{"formula": "W monovacancy in 4% biaxially tensile-strained freestanding single-layer 2H-WSe2", "xc": "r²SCAN+rVV10", "remark": "such values missed their lab check", "(+1/0) defect level above the top of the valence band [eV]": -0.21, "(+1/0) defect level below the bottom of the conduction band [eV]": 1.33, "ε(+1/0) − E_vac [eV]": -5.62, "(0/-1) defect level above the top of the valence band [eV]": 0.77, "(0/-1) defect level below the bottom of the conduction band [eV]": 0.34, "ε(0/-1) − E_vac [eV]": -4.63}
{"formula": "OH-terminated amorphous HfO2 (6.7 OH nm⁻²)", "case": "inhibitor layer of acetic acid (bound by AcOH + OH* → C2H3O2* + H2O), surface cell area 1.19 nm²", "xc": "rev-vdW-DF2//r²SCAN+rVV10", "remark": "r2SCAN+rVV10 missed its lab check on layers' densities and losses; one patch of a glass that a learned potential made", "mean reaction energy of the molecules added between 5 and 5.9 per nm² [eV]": 0.12, "mean reaction energy of the molecules added between 5.9 and 6.7 per nm² [eV]": 0.23}
{"formula": "magnesium aluminium oxide spinel", "case": "As_{O} center", "xc": "DFT (r2SCAN)", "Bader charge of the As atom in charge state +2 [e]": -0.30, "Bader charge of the As atom in charge state +1 [e]": -0.90, "Bader charge of the As atom in charge state 0 [e]": -1.57, "Bader charge of the As atom in charge state -1 [e]": -2.23}
{"formula": "gas-phase abstraction MoH2Cp2 + OH → MoHCp2 + H2O", "xc": "PBE0-D3(BJ)//ωB97X-D3(BJ)", "remark": "the same calculation in ωB97M-V missed its lab check on activation energies", "enthalpy of activation at 298 K (doublet pathway, from separated reactants) [kJ/mol]": -29.8}